Computed values

AM05 run on CuZn2P2O8 in P-1, point defect V(Zn)⁰, 26 atoms per supercell, pure elements as reference (remark: doubtful: it includes the strain energy of another functional's geometry) finished: formation energy = 4.94 eV
PET-OMat-S (machine-learned potential) run on HfTiAsP in P-3m1, Pb substituting for As, 1 in 8 finished: substitution energy = 2.40 eV